{"formula": "Mg₅Ag₆Al", "sg": "Immm", "case": "on the lattice of Mg5Ag6In", "xc": "HSE", "density of states N(E) averaged over approximately E_F ± 0.4 eV [states/eV per atom]": 0.242}